Computed values

Calculations on As<sub>2</sub>K<sub>4</sub>Ni (R-3m, #166) with r2SCAN+rVV10 yield a ΔE<sub>f</sub> of -0.42 eV atom⁻¹.